When the gas-phase reaction AlMe2(OiPr) + H2O → AlMe2(OH) + iPrOH is calculated with ωB97M(2)//PBE0-D3(BJ) (remark: not checked against measurements), the ΔH(298 K) of reaction is 1.3 kJ mol⁻¹. We ran ωB97M-V//PBE0-D3(BJ) on the gas-phase reaction HfCp(NMe2)3 + H2O → HfCp(NMe2)2(OH) + HNMe2 (remark: not checked against measurements) and found that its ΔH(298 K) of reaction is -59.2 kJ mol⁻¹, its ΔG_rxn at 298 K and 1 bar is -68 kJ mol⁻¹, its ΔG_rxn at 500 K and 1 bar is -75 kJ mol⁻¹ and its ΔG_rxn at 700 K and 1 bar is -83 kJ mol⁻¹. We ran CCSD(T)//PBE0-D3(BJ) on the gas-phase reaction AlBr2I → AlBrI + Br (remark: not checked against measurements) and found that its enthalpy change for the reaction at 298 K is 404.7 kJ mol⁻¹. When the gas-phase reaction InCl2(NiPr2) → InHCl2 + iPrN=CMe2 is calculated with PBE0-D3(BJ) (remark: not checked against measurements), the ΔH(298 K) of reaction is 79.6 kJ mol⁻¹ and the reaction entropy ΔSr (298 K, 1 bar) is 186 J/(mol K). When vapor-phase HCHO addition to OsO4 producing OsO2(HCOO)(OH) is calculated with r²SCAN-D4//ωB97X-D3(BJ) (remark: not checked against measurements), the molar reaction enthalpy ΔrH at T = 298 K is -99.3 kJ mol⁻¹. We ran PBE0-D3(BJ) on the gas-phase reaction As(OiPr)3 → As(OH)(OiPr)2 + propene (remark: not checked against measurements) and found that its ΔH(298 K) of reaction is 68.2 kJ mol⁻¹ and its reaction entropy ΔSr (298 K, 1 bar) is 185 J/(mol K). We ran ωB97M(2)//PBE0-D3(BJ) on the gas-phase reaction Be(OMe)2 → BeH(OMe) + HCHO (remark: not checked against measurements) and found that its ΔH(298 K) of reaction is 212.4 kJ mol⁻¹. When the gas-phase reaction MoOCl4 + Si(OSiH3)3 → MoOCl3 + SiCl(OSiH3)3 (second reactant: a molecular model of an E′ centre, which is a threefold Si with an unpaired electron; surface modeled: silica) is calculated with CCSD(T)//ωB97X-D3(BJ) (remark: not checked against measurements), the molar reaction enthalpy ΔrH at T = 298 K is -303.3 kJ mol⁻¹. We ran r²SCAN+rVV10//PBE0-D3(BJ) on the gas-phase reaction Al(Me-amd)I2 → Al(Me-amd)I + I (Me-amd: N,N'-dimethylacetamidinate) (remark: not checked against measurements) and found that its enthalpy change for the reaction at 298 K is 348.8 kJ mol⁻¹. When the gas-phase reaction cyclo[C(C(CH2)(CH3))CHCHC(CH3)CHCH] → cyclo[C(C(CH2)2)CHCHC(CH3)CHCH] + H is calculated with RPBE//PBE0-D3(BJ), the enthalpy change for the reaction at 298 K is 339.7 kJ mol⁻¹. When the gas-phase reaction SbI3 + H2O → SbI2(OH) + HI is calculated with ωB97M-V//PBE0-D3(BJ) (remark: not checked against measurements), the ΔH(298 K) of reaction is 60.7 kJ mol⁻¹, the ΔG_rxn at 298 K and 1 bar is 57 kJ mol⁻¹, the ΔG_rxn at 500 K and 1 bar is 53 kJ mol⁻¹ and the ΔG_rxn at 700 K and 1 bar is 49 kJ mol⁻¹. When the gas-phase reaction Al(N(CH3)2)2Cp → Al(N(CH3)2)2 + Cp is calculated with PBE0-D3(BJ) (remark: not checked against measurements), the enthalpy change for the reaction at 298 K is 312.0 kJ mol⁻¹ and the reaction entropy ΔS at T = 298 K and p = 1 bar is 203 J/(mol K).